monoclinic CoTe5 [P2/m, #10], at 2 GPa; hybrid DFT (HSE06) (remark: without LO-TO splitting); highest optical phonon frequency at Γ 241 cm^-1
tetragonal MgHf2Zr [P4mm, #99]; DFT (PBEsol) (remark: without LO-TO splitting); highest optical phonon frequency at Γ 225 cm^-1
orthorhombic KLiO [Cmce, #64]; Hartree-Fock (remark: without LO-TO splitting); highest optical phonon frequency at Γ 681 cm^-1
orthorhombic BaTiF6 [Cmme, #67]; DFT (PBEsol) (remark: without LO-TO splitting); highest optical phonon frequency at Γ 569 cm^-1
tetragonal FePtNi [I4mm, #107], +2.4% (110) biaxial strain; PET-OMat-S (machine-learned potential) (remark: without LO-TO splitting); highest optical phonon frequency at Γ 254 cm^-1
cubic Na6OTe2 [Fm-3m, #225]; DFT (PBEsol) (remark: without LO-TO splitting); highest optical phonon frequency at Γ 420 cm^-1
monoclinic CaGa2S2Te2 [C2, #5]; hybrid DFT (HSE06) (remark: without LO-TO splitting); highest optical phonon frequency at Γ 354 cm^-1
tetragonal La3Zn2Al [P4/mmm, #123]; DFT (PBEsol) (remark: without LO-TO splitting); highest optical phonon frequency at Γ 205 cm^-1
LaRuCoAs2 [I-4m2]; MACE-MPA-0 (machine-learned potential) (remark: without LO-TO splitting); highest optical phonon frequency at Γ 269 cm^-1
tetragonal TiAu4 [I4/m, #87], +1.6% (110) biaxial strain; DFT (PBEsol) (remark: without LO-TO splitting); highest optical phonon frequency at Γ 203 cm^-1
orthorhombic Ta2V3 [Fmmm, #69], at 8 GPa; DFT (r2SCAN) (remark: without LO-TO splitting); highest optical phonon frequency at Γ 268 cm^-1
rhombohedral LiSr2O6I [R-3, #148]; DFT-LDA (remark: without LO-TO splitting); highest optical phonon frequency at Γ 697 cm^-1